Simulation summary

r2SCAN+U gives Mn$_{5}$La$_{4}$Si$_{4}$O$_{22}$ [No. 12] a net magnetization of 0.00 μB/atom.

r2SCAN+rVV10 gives PuTe2 [P4/nmm] a net magnetization of 1.71 μB/atom.

DFT (r2SCAN) predicts that Zr$_{2}$PdCuF$_{11}$ [No. 12] has a net magnetization of 0.13 μB/atom.

DFT (r2SCAN) predicts that Sc$_{4}$Ge$_{2}$O [No. 139] has a net magnetization of 0.23 μB/atom.